Task: estimate the ωB97X-D3(BJ) result for gaseous SeMe(CF3) (name: methyl(trifluoromethyl)selenium).
Answer: minimum Se–C distance between central atom and ligand 1.939 Å, longest center-to-ligand Se–C distance 1.945 Å and C–Se–C interatomic angle 95 °